DFT results

Task: estimate the r2SCAN+rVV10 result for AuTe₂Cl (space group Cmcm).
Answer: shear modulus of elasticity 20 GPa and elastic modulus (E) 51 GPa

Q: What does DFT-PBEsol give for Mn3Ga3C (space group Pbcm)?
A: The shear modulus of elasticity is 85 GPa and the elastic modulus (E) is 215 GPa.

Q: What does DFT-r2SCAN give for Mn4WN5 (space group I-4)?
A: The shear modulus of elasticity is 46 GPa and the elastic modulus (E) is 123 GPa.

Q: What does DFT-r2SCAN give for half-Heusler LiBeN?
A: The shear modulus of elasticity is 105.1 GPa and the elastic modulus (E) is 260 GPa.

Q: What does DFT-PBEsol give for NaCa₃Mn₈Si₈ (space group P4/mmm)?
A: The shear modulus of elasticity is 61 GPa and the elastic modulus (E) is 152 GPa.

Q: What does r2SCAN+U give for SrNi(SeO₄)₂ (space group R3̄)?
A: The shear modulus of elasticity is 36 GPa and the elastic modulus (E) is 89 GPa.

Task: estimate the DFT-r2SCAN result for Sr₂MnO₃ (space group Immm).
Answer: shear modulus of elasticity 65 GPa and elastic modulus (E) 162 GPa

Task: estimate the r2SCAN+rVV10 result for FeCN₃H₆S₂ (space group P1̄).
Answer: shear modulus of elasticity 7 GPa and elastic modulus (E) 20 GPa

Q: What does DFT-r2SCAN give for Fe7CoRh6 (space group P4/mmm)?
A: The shear modulus of elasticity is 88 GPa and the elastic modulus (E) is 232 GPa.

Q: What does DFT-r2SCAN give for Zn3V2O8 (space group Cmce)?
A: The shear modulus of elasticity is 52 GPa and the elastic modulus (E) is 138 GPa.

Task: estimate the r2SCAN+rVV10 result for Ac₂O₂Se (space group I4/mmm).
Answer: shear modulus of elasticity 30 GPa and elastic modulus (E) 80 GPa

Task: estimate the DFT-r2SCAN result for MnSi (space group P21/c).
Answer: shear modulus of elasticity 88 GPa and elastic modulus (E) 228 GPa

Task: estimate the DFT-r2SCAN result for Al2ZrO5 (space group Pmmn).
Answer: shear modulus of elasticity 91 GPa and elastic modulus (E) 230 GPa

Task: estimate the DFT-r2SCAN result for CoNi₅Si₃ (space group Amm2).
Answer: shear modulus of elasticity 86 GPa and elastic modulus (E) 229 GPa

Q: What does r2SCAN+U give for Mn₄GaGeW₂O₁₂ (space group P1̄)?
A: The shear modulus of elasticity is 79 GPa and the elastic modulus (E) is 209 GPa.

Task: estimate the r2SCAN+rVV10 result for OsSbTe (space group Pbca).
Answer: shear modulus of elasticity 92 GPa and elastic modulus (E) 223 GPa